First-principles data

According to DFT-HSE06, Co on the Ta site (CoTa) in ferroelectric LiTaO3 has a d_min(Co–O), q = +4 of 1.70 angstrom, an off-center displacement of Co (charge state +4) of 0.66 angstrom, a d_min(Co–O), q = +3 of 1.73 angstrom, an off-center displacement of Co (charge state +3) of 0.54 angstrom, a d_min(Co–O), q = -1 of 1.84 angstrom and an off-center displacement of Co (charge state -1) of 0.04 angstrom.

At the DFT-r2SCAN level, Co on the Ti site (CoTi) in Pb2ZrTiO6 (space group No. 160) shows a d_min(Co–O), q = -1 of 1.94 angstrom, an off-center displacement of Co (charge state -1) of 0.14 angstrom, a d_min(Co–O), q = -2 of 2.02 angstrom and an off-center displacement of Co (charge state -2) of 0.06 angstrom.

At the DD-RSH-CAM level, a Co interstitial defect (Co_i) in o-HfO2 (space group No. 29) (remark: this charge state isn't settled) shows a d_min(Co–O), q = -2 of 1.99 angstrom and a d_min(Co–O), q = -3 of 2.00 angstrom.